- YHoNa2S4 (P2/m): DFT-r2SCAN enthalpy of formation -2.15 eV atom⁻¹
- AlAu6Sr2Si (R-3m): DFT-r2SCAN enthalpy of formation -0.57 eV atom⁻¹
- Li2Fe2O(PO4)2F (P1): r2SCAN+U enthalpy of formation -2.26 eV atom⁻¹
- Pu5Ru3 (I4/mcm): DFT-r2SCAN enthalpy of formation -0.24 eV atom⁻¹
- CoMg14CuO16 (Pmmm): r2SCAN+U enthalpy of formation -2.78 eV atom⁻¹
- Au3V2 (P4/nmm): DFT-r2SCAN enthalpy of formation -0.13 eV atom⁻¹
- fluorotribromomethane (Pnma): r2SCAN+rVV10 enthalpy of formation -0.31 eV atom⁻¹
- Hf3CoGa3 (C2/m): DFT-r2SCAN enthalpy of formation -0.52 eV atom⁻¹
- Cu3BS4 (I-42m): DFT-r2SCAN enthalpy of formation -0.40 eV atom⁻¹
- Mo2PbCaO8 (P-3m1): DFT-r2SCAN enthalpy of formation -2.28 eV atom⁻¹
- AlNbTi2C (P4/mmm): DFT-r2SCAN enthalpy of formation -0.55 eV atom⁻¹
- Au8Ca3Sb3 (C2/m): DFT-r2SCAN enthalpy of formation -0.54 eV atom⁻¹